Simulation summary

harmonic transition-state theory on optB88-vdW//rev-vdW-DF2 run on reaction Rh(C2H4)2(Cp)* → Rh(C2H4)2* + (Cp)* on Rh(111) precovered with 1.9 (Cp) per nm², surface cell area 1.57 nm² (remark: the same calculation in rev-vdW-DF2 missed its lab check on clean surfaces' barriers; only an estimate, as no saddle converged; may be too fast, as any rise to the separated fragments isn't counted) finished: decadic logarithm of the forward rate coefficient in s⁻¹ at 200 °C = 4.8, decadic logarithm of the forward rate coefficient in s⁻¹ at 300 °C = 6.2, decadic logarithm of the forward rate coefficient in s⁻¹ at 400 °C = 7.2
harmonic transition-state theory on RPBE//rev-vdW-DF2 run on the reaction CH3CCC* → CH2CCC* + H* on Co/Si-terminated CoSi2(110) finished: decadic logarithm of the forward rate coefficient in s⁻¹ at 200 °C = 5.4, decadic logarithm of the forward rate coefficient in s⁻¹ at 300 °C = 6.7, decadic logarithm of the forward rate coefficient in s⁻¹ at 400 °C = 7.6, log10 of the backward rate constant in site⁻¹ s⁻¹ at 300 °C and unit coverages = 10.6
harmonic transition-state theory on rev-vdW-DF2 run on CF₂C(O)CHC(CF₃)O* → CF₃C(O)CHC(CF)O* + F*, Al/Cu-terminated θ-CuAl₂(101) (remark: this method missed its lab check on barriers; the saddle has no imaginary mode on a rigid slab) finished: decadic logarithm of the forward rate coefficient in s⁻¹ at 200 °C = 9.6, decadic logarithm of the forward rate coefficient in s⁻¹ at 300 °C = 10.0, decadic logarithm of the forward rate coefficient in s⁻¹ at 400 °C = 10.2, log10 of the backward rate constant in site⁻¹ s⁻¹ at 300 °C and unit coverages = -10.1
harmonic transition-state theory on optB88-vdW//rev-vdW-DF2 run on H₂O* + I* → HI* + OH* step on the (111) surface of Pt (remark: the same calculation in rev-vdW-DF2 missed its lab check on barriers; probably too high; no saddle, and the path may rise further) finished: log10 of the forward rate coefficient in s⁻¹ per surface site at 200 °C, for unit coverages of the reactants = -8.7, log10 of the forward rate coefficient in s⁻¹ per surface site at 300 °C, for unit coverages of the reactants = -4.9, log10 of the forward rate coefficient in s⁻¹ per surface site at 400 °C, for unit coverages of the reactants = -2.3
harmonic transition-state theory on RPBE//rev-vdW-DF2 run on dissociation of adsorbed SiH₂F₂ into SiHF₂* and H* on Si-terminated Mo₅Si₃(110) (remark: the barrier may be too low, as DFT didn't follow the whole path; it probably has a faster way to split) finished: decadic logarithm of the forward rate coefficient in s⁻¹ at 200 °C = 12.5, decadic logarithm of the forward rate coefficient in s⁻¹ at 300 °C = 12.5, decadic logarithm of the forward rate coefficient in s⁻¹ at 400 °C = 12.5, log10 of the backward rate constant in site⁻¹ s⁻¹ at 300 °C and unit coverages = 6.5, common logarithm of the reaction probability per molecule striking the surface from the gas at 300 °C = -0.1
harmonic transition-state theory on rev-vdW-DF2 run on adsorbed MoBr₄ reacting with adsorbed Si to give adsorbed MoBr₃ plus adsorbed SiBr on the Si-terminated (112) surface of tetragonal MoSi₂ precovered with 16.9 Si per nm², surface cell area 1.24 nm² (remark: this method missed its lab check on clean surfaces' barriers; the surface itself rearranges; the layer rearranges into a lower form than its reference; an adsorbed state may be short-lived; the layer has a lower arrangement that the search missed; may be too fast, as any rise to the separated fragments isn't counted) finished: log10 of the forward rate coefficient in s⁻¹ per surface site at 200 °C, for unit coverages of the reactants = 8.3, log10 of the forward rate coefficient in s⁻¹ per surface site at 300 °C, for unit coverages of the reactants = 9.1, log10 of the forward rate coefficient in s⁻¹ per surface site at 400 °C, for unit coverages of the reactants = 9.6
harmonic transition-state theory on RPBE//rev-vdW-DF2 run on the reaction Hf(CH3)(NH3)Cp2* → Hf(CH3)Cp2* + NH3* on Hf/N-terminated HfN(100) finished: decadic logarithm of the forward rate coefficient in s⁻¹ at 200 °C = 7.8, decadic logarithm of the forward rate coefficient in s⁻¹ at 300 °C = 8.8, decadic logarithm of the forward rate coefficient in s⁻¹ at 400 °C = 9.5, log10 of the backward rate constant in site⁻¹ s⁻¹ at 300 °C and unit coverages = 4.6
harmonic transition-state theory on optB88-vdW//rev-vdW-DF2 run on Ta(CH₃)(NH₂)Cl₂* + CH₃* formation from Ta(CH₃)₂(NH₂)Cl₂* on the (101̄1) plane of ε-TaN with a terminating N layer (remark: the same calculation in rev-vdW-DF2 missed its lab check on barriers; a bond is so stretched that an adsorbate may be little more than its pieces) finished: decadic logarithm of the forward rate coefficient in s⁻¹ at 200 °C = 11.4, decadic logarithm of the forward rate coefficient in s⁻¹ at 300 °C = 11.7, decadic logarithm of the forward rate coefficient in s⁻¹ at 400 °C = 11.9